Compound, Symmetry, Case, Method, Lowest Γ-point phonon frequency excluding acoustic modes (imaginary reported as negative) [1/cm]
Lu₄SnC₂Bi, No. 187, using the Lu₄SnC₂Sb cell parameters, r²SCAN, 41.32
Na₂Zn₂GeSn, No. 187, -, r²SCAN, -46.34